Calculated properties

crystal  space group  system  method  remark  result
CuGaS2  Pmn21  As substituting for S (next to 1 Cu and 3 Ga), 1 in 16  PBE+D3(BJ)  doubtful  density of states within about 0.4 eV of the Fermi level 0.125 states/eV per atom
MoP (molybdenum phosphide)  #194  (10-10)-oriented surface, 14.0 Å slab  PBE  -  surface energy 1.4 J/m²
GaAl2As2Sb  #8  (0 1 0)-oriented surface, 8.4 Å slab  PET-OMAD-S (machine-learned potential)  -  surface energy 0.6 J/m²
Ba2PbTiO6 (barium lead titanium oxide)  #225  neutral Pb-on-Ba antisite defect, relative to the pure elements, supercell of 30 atoms  PBE  -  formation energy 4.1 eV
ordered In0.5Al0.5P0.5Sb0.5  #160  -  TPSS  -  calculated gap between filled and empty levels 0.179 eV
WTaSe3Te  #156  -  rev-vdW-DF2  -  lattice constant a 3.434 Å; lattice constant c 13.19 Å
Sb  -  slab model of the (0001) surface, thickness ≈ 7 Å, Bi substituted for the outermost Sb  PBEsol  -  mean distance to the nearest neighbour 2.962 Å; height between the outermost atoms 5.373 Å; distance from a replaced site to the nearest atom of the rest of the film 2.962 Å
delta-HfN  -  -  r2SCAN  -  density of states within about 0.2 eV of the Fermi level 0.298 states/eV per atom; mean Fermi velocity 11.13 10⁵ m/s